optB88-vdW//r²SCAN+rVV10 gives the reaction O-[C3H9Si]* + InMe3 → O-InMe2* + [C3H9Si]Me (InMe3 = trimethylindium) at a full inhibitor layer of (dimethylamino)trimethylsilane (bound by SiMe3(NMe2) + H* → SiC3H9* + C2H7N; 2.5 per nm²) on amorphous HfO2 with 6.7 OH per nm² (1.19 nm² cell) (remark: not checked against measurements; from a constrained structure, not a true saddle; one patch of a glass that a learned potential made) a ΔE‡ relative to the separated reactants of 0.96 eV and an E_TS − E_IS, with the adsorbed state as initial state (IS) of 1.62 eV.